Computed values

crystal  case  method  remark  result
cation-terminated In0.5Ga0.5As(001) capped with Al2O3  O atom (bonded to 3 Al at 1.77 to 1.92 Å; 5.5 Å from the defect's centre; 5.2 Å into the amorphous Al2O3 from the interface) at an O vacancy (charge 0; 5.8 Å into the amorphous Al2O3 from the interface) in a stack  PBEsol ΔSCF on HSE06 geometries  atoms' shifts narrowly missed their lab check; one small model of the interface; the alloy is an ordered stand-in; not converged with the cell's size  O 1s core-electron binding energy shift (ΔCEBE), zeroed at the interior average of the amorphous Al2O3 film without the defect -0.01 eV; ΔE_init(O 1s) relative to the mean binding energy inside defect-free a-Al2O3 0.17 eV
gas-phase dissociative electron attachment e⁻ + LaMe2(OH) → LaMe2⁻ + OH  -  CCSD(T)//ωB97X-D3(BJ)  not checked against measurements  thermodynamic threshold energy at 0 K 4.33 eV
trivalent Ge center back-bonded to two Ge atoms and one O atom near the Ge(001)/Al2O3 interface  0.9 Å into the Ge from interface 1, the upper (001) face of Ge against Al2O3, total charge +1, reaction: Ge-H + H in a bond of the channel → bare Ge + H2  HSE06 + transition-state theory with a kT/h prefactor  one path at one site in one model; the bonds that change differ from those named; not checked against measurements  common logarithm of the forward rate coefficient in s⁻¹, with zero-point correction, at 125 °C 2.5; common logarithm of the forward rate coefficient in s⁻¹, with zero-point correction, at 400 °C 7.0
dissociation of SiI3N(C(CH3)(NCH3))(CH3)* into Me-amd* and SiI3* on Ni/Si-terminated NiSi(111)  Me-amd: N,N'-dimethylacetamidinate  rev-vdW-DF2  this method missed its lab check; a lower path, on which other bonds change too, may exist; only an estimate, as no saddle converged  saddle-point energy with respect to the gaseous reactant -0.48 eV